compound; space group; case; functional; displacement of surface gallium atoms away from the middle of the slab [Å]
MgGa2; P63/mmc; (10-12) surface, ending in Ga over Ga and 2 Mg; DFT-r2SCAN; -0.45